Calculated properties

compound  system  method  remark  ΔE_seg of the lowest-energy segregation site vs. the most stable bulk Mo site (negative = favourable) [eV]
F at the Σ9 (221)[1-10] symmetric tilt grain boundary in bcc Mo  1.12 solute atoms per nm²  r2SCAN  this method missed its lab check  -2.94